Calculated properties

## BiTiGeO6 in P-31c
DFT-r2SCAN results
intraband plasma frequency: 2.24 eV
r.m.s. Fermi speed: 2.87 ×10⁵ m/s
resistivity–mean free path product (ρλ): 30.9 ×10⁻¹⁶ Ω m²
min. plasma freq.: 1.90 eV
ω_p,max: 2.79 eV
product of resistivity and electron mean free path along the most favourable axis: 21.6 ×10⁻¹⁶ Ω m²

## Ag9Au2Sb in P4/mmm
DFT-r2SCAN results
interband ε_2 at 0.5 eV: 120
interband ε_2 at 0.75 eV: 48
interband ε_2 at 1 eV: 37
interband ε_2 at 1.25 eV: 22
interband ε_2 at 1.5 eV: 11
interband ε_2 at 2 eV: 5.4

## CsO6Pa2 in Fd-3m
DFT-r2SCAN results
optical reflectivity R at 450 nm: 7 %
optical reflectivity R at 550 nm: 5 %
optical reflectivity R at 633 nm: 6 %
optical reflectivity R at 650 nm: 7 %

## AgAu5Zn6 in Immm
DFT-r2SCAN results
density of states at the Fermi level with spin-orbit coupling: 0.22 per eV per atom

## CuIr9Nb2 in P4/mmm
DFT-r2SCAN results
wavelength of the dip in R(λ): 560 nm
reflectance at the local minimum of the reflection spectrum: 61 %

## C26H36N2O4 in P-1
r2SCAN+rVV10 results
elastic constant C44: 13.3 GPa
elastic constant C55: 4.5 GPa
elastic constant C66: 10.0 GPa
elastic constant C14: -5.0 GPa
elastic constant C15: 3.2 GPa
elastic constant C16: -2.9 GPa

## AgCu4Dy in F-43m
DFT-r2SCAN results
volume: 14.7 Å³ per atom

## Br6InPuSn in P-31c
r2SCAN+rVV10 results
volume: 36.9 Å³ per atom

## BaAl2O4 in Pnma
DFT-r2SCAN results
number of electrons in occupied 5p states per Ba atom: 5.8
VBM-referenced center of mass of the occupied Ba 5p partial DOS: -11.12 eV
number of electrons in occupied 3p states per Al atom: 0.7
VBM-referenced center of mass of the occupied Al 3p partial DOS: -3.85 eV
number of electrons in occupied 2p states per O atom: 5.2
VBM-referenced center of mass of the occupied O 2p partial DOS: -2.67 eV

## AgHfIn2 in P4/mmm
DFT-r2SCAN results
electronic DOS at the Fermi energy: 0.45 per eV per atom

## Co2Fe7 in P-3m1
DFT-r2SCAN results
electronic DOS at the Fermi energy: 0.33 per eV per atom

## CrInSe3 in P2_1/m
r2SCAN+rVV10 results
nearest-neighbour bond length d(Cr–Se): 2.53 Å
nearest-neighbour bond length d(In–Se): 2.57 Å